DFT results

Within DFT-HSE06, lanthanum nickel ruthenium germanide (LaNiRuGe2) in F222 is found to have a bulk modulus of 124 GPa.